{"formula": "Ba2OFCl", "sg": "Cmme", "xc": "HSE06@PBE", "calculated smallest direct gap [eV]": 4.592}